DFT-PBEsol predicts that In$_{4}$B$_{3}$As$_{7}$ in R3m has a DOS near E$_{F}$ (about ±0.4 eV) of 0.125 states/eV per atom.